Calculated properties

r2SCAN+D3(BJ)-ATM gives ClSbSe (space group C2/m) a calculated minimum direct band gap of 1.690 eV.
DFT (PBEsol) predicts that the (010) surface of Pb4S4SeSn (space group Cm) (slab thickness = 8.4 Å) has a calculated minimum direct band gap of 1.133 eV.